Calculations on Rb3AgBr4 (Pm-3m) with DFT (PBEsol) yield a crystal density of 4.021 g/cm^3, a mean distance to the closest neighbouring atom of 3.281 Å, a lattice constant a of 6.561 Å, an average distance d_avg from Rb to the 6 nearest atoms of 3.281 Å and an average distance d_avg from Ag to the 6 nearest atoms of 3.281 Å.
When MgSiO3 (ilmenite structure, R-3) at ambient pressure is measured, the bulk modulus is 212 GPa (298 K, adiabatic). With DFT (PBEsol), we obtain for akimotoite (MgSiO3) (R-3) (at 12 GPa) a bulk elastic modulus of 255 GPa.
With DFT (PBEsol), we obtain for BeSnS2 (P3m1) an elastic stiffness c11 of 111.3 GPa, an elastic stiffness c12 of 34.54 GPa, an elastic stiffness c13 of 5.78 GPa, an elastic stiffness c33 of 27.35 GPa and an elastic stiffness c44 of -13.30 GPa.
With DFT (PBE), we obtain for GaYN2 (P-4m2) a reciprocal of the direction-averaged inverse hole effective mass of 1.361 m0.